porous organosilicate glass (SiCOH) with two methyl groups to three Si by r²SCAN on r²SCAN+rVV10 cells (remark: the glass is a bond-switching model) => static dielectric constant 2.59, electronic dielectric constant 1.85